DFT results

trigonal Mg2GeO4 (magnesium orthogermanate) (No. 164) by DFT-HSE06 → calculated smallest valence-to-conduction band separation at the same k-point 5.43 eV, bandgap calculated with spin–orbit coupling (SOC) 5.43 eV [expt.: Mg2GeO4 (spinel, Fd-3m): optical gap 5.1 eV (film, spectroscopic ellipsometry)]
monoclinic Li4Ca2MgSi2N6 (No. 12) by DFT-HSE06 → calculated smallest valence-to-conduction band separation at the same k-point 4.63 eV
ytterbium chromite orthochromite by DFT-HSE06 → calculated smallest valence-to-conduction band separation at the same k-point 3.60 eV, calculated density 8.50 g/cm^3, E_compound − E_competing phases -22 meV per atom
orthorhombic potassium dihydrogen arsenate by DFT-HSE06 → calculated smallest valence-to-conduction band separation at the same k-point 6.08 eV
monoclinic NaAl3Si3O11 (No. 14) by DFT-HSE06 → calculated smallest valence-to-conduction band separation at the same k-point 5.24 eV
orthorhombic K2SiN2 (No. 72) by DFT-HSE06 → calculated smallest valence-to-conduction band separation at the same k-point 3.52 eV
hexagonal La3CuSiS7 (No. 173) by DFT-HSE06 → calculated smallest valence-to-conduction band separation at the same k-point 2.83 eV, calculated density 4.51 g/cm^3, E_compound − E_competing phases -51 meV per atom
CdAl4As4Se (R3m) by DFT-HSE06 → calculated smallest valence-to-conduction band separation at the same k-point 2.42 eV